DFT results

At the r2SCAN+rVV10 shifted to the HSE06 gap level, Cs1 I6 Li2 Sb1 (space group No. 148) shows a refractive index at 589 nm (across c) of 2.33 and a refractive index at 589 nm (along c) of 2.24. According to r²SCAN, Nb1 Pd2 Ru1 (space group No. 51) has a reflectance (450 nm) of 63 %, a reflectance (550 nm) of 65 %, a reflectance (633 nm) of 63 % and a reflectance (650 nm) of 63 %. According to r2SCAN+rVV10, Cl7 Cs1 Tl2 Zn2 (space group No. 155) has a nearest neighbours (Zn–Cl) of 2.23 Å, a nearest neighbours (Tl–Cl) of 2.96 Å and a nearest neighbours (Cs–Cl) of 3.42 Å. According to r2SCAN+rVV10, La3 Pu1 Rb3 S8 (space group No. 166) has an effective density of valence states at 300 K of 6.9e+19 per cm³, a distance to the next valence band of its spin of 0.00 eV and a distance to the valence top of the other spin of 0.52 eV. According to HSE06, gillardite (Cu3Ni(OH)6Cl2) has a calculated band gap of 3.8 eV. According to r²SCAN, Mo4 Nb5 V2 (space group No. 12) has a unscreened plasma energy of free electrons of 6.39 eV, a least unscreened plasma energy over polarisations of 5.74 eV, a lowest plasmon of 11.01 eV, a plasmonic quality −ε1/ε2 at 633 nm of 0.14, a sunlight absorbed by an opaque piece of 31 % and a daylight through a 10 nm film of 15 %. At the r²SCAN level, As3 Ge1 Mg1 Rh6 (space group No. 187) shows a resistivity times mean free path along worst axis of 21.3 ×10⁻¹⁶ Ω m². At the r²SCAN level, Al3 Hf1 Pd1 Rh2 Zr2 (space group No. 38) shows a bulk modulus of 158 GPa. At the r2SCAN+U level, Mn1 O6 Sr2 W1 (space group No. 14) shows an elastic constant (C11) of 227 GPa, an elastic constant (C12) of 96.6 GPa, an elastic constant (C13) of 109 GPa, an elastic constant (C22) of 208 GPa, an elastic constant (C23) of 95.6 GPa and an elastic constant (C33) of 218 GPa. According to r²SCAN, wurtz-stannite Ag2CdGeS4 has a bulk over shear modulus of 3.74, a longitudinal sound speed of 4.09 km/s, a transverse sound speed of 1.81 km/s, a mean sound speed of 2.05 km/s, a Debye temperature of 214 K and a minimum lattice thermal conductivity of 0.53 W/(m K). According to r²SCAN, magnesium zirconate (space group No. 62) has an electron density of states mass of 1.8 m_e, an effective density of conduction states at 300 K of 5.9e+19 per cm³, a distance to the next conduction band of 0.00 eV, a hole mass of 1.2 m_e, a hole density of states mass of 1.2 m_e and an effective density of valence states at 300 K of 3.1e+19 per cm³. At the r²SCAN level, Ba1 Pt1 Si3 (space group No. 107) shows a reflectance (450 nm) of 46 %, a reflectance (550 nm) of 42 %, a reflectance (633 nm) of 51 % and a reflectance (650 nm) of 53 %. According to r2SCAN+rVV10, WSe6AtCl6 (space group P-1) has a sizes of spin moments (with spin-orbit coupling, W) of 0.54 μB. According to r²SCAN, La2 S5 Sn1 (space group No. 55) has a mean electron mass of 0.21 electron masses. According to r²SCAN, K2BaNb2O7 (space group I4/mmm) has a gap slope with pressure of 9.0 meV/GPa, a calculated gap slope with log volume of -0.89 eV, a calculated least direct gap slope with log volume of -0.77 eV and a hydrostatic bulk modulus of 98.7 GPa. At the r²SCAN level, ThFe2Si2 (space group I4/mmm) shows a plasma frequency of 2.53 eV, a rms Fermi velocity of 2.84 ×10⁵ m/s, a resistivity times mean free path of 23.7 ×10⁻¹⁶ Ω m², a lowest plasma frequency of 2.17 eV, a highest plasma frequency of 3.13 eV and a resistivity times mean free path along best axis of 16.6 ×10⁻¹⁶ Ω m². According to r²SCAN, C2 Mn2 Zr1 (space group No. 164) has a nearest neighbours (Mn–C) of 1.99 Å and a nearest neighbours (Zr–C) of 2.45 Å. According to r²SCAN, Ta2NiZn3 (space group P63/mmc) has a quadrupole coupling size (Zn) of 9.75 MHz and a highest NQR line (Zn) of 2.80 MHz. At the HSE06 level, Cs2 F12 Hg3 Rb1 (space group No. 5) shows a calculated least direct gap of 1.30 eV and a calculated band gap with spin-orbit coupling of 1.20 eV. At the r2SCAN+rVV10 level, Br2 Cl4 Os1 Tl2 (space group No. 12) shows a distance to the next valence band of its spin of 0.42 eV. At the r2SCAN+U+rVV10 level, VF4 (space group C2/m) shows a mean Bader basin volume (V) of 6.9 Å³ and a mean Bader basin volume (F) of 13.6 Å³. According to r²SCAN, Ag1 Li1 Nd4 O8 (space group No. 65) has an energy of formation of -2.9 eV per atom. According to r2SCAN+U, As1 Mn1 O6 Sr1 (space group No. 149) has a states at the Fermi level per eV per atom of its element (Sr 4d) of 0.015, a states at the Fermi level per eV per atom of its element (Mn 3d) of 0.25, a states at the Fermi level per eV per atom of its element (As 4s) of 0.00, a states at the Fermi level per eV per atom of its element (As 4p) of 0.004 and a states at the Fermi level per eV per atom of its element (O 2p) of 0.25. According to r2SCAN+rVV10, CaNpCl6 (space group R-3) has an energy above hull of 0.0 meV/atom, a cohesive energy of 4.29 eV/atom, a density of 3.62 g/cm³ and a formation energy with spin-orbit coupling of -2.417 eV/atom.